Computed values

According to HISS, a defect pair of a silicon substitutional on aluminum and the hydrogen interstitial in alpha-aluminium oxide (space group R-3c) (net spin 0 μB at charge +2 and 1 μB at charge +1) (remark: it has rearranged away from the named sites; one charge is never the lowest (negative U); the pair isn't bound at some charges; one vibration describes it poorly; from an extrapolated curve; such barriers missed their lab check, and real ones can be far lower) has a classical capture barrier from the configuration-coordinate curves (electron capture at charge +2) of 0.31 eV and a Marcus capture barrier (electron capture at charge +2) of 0.17 eV.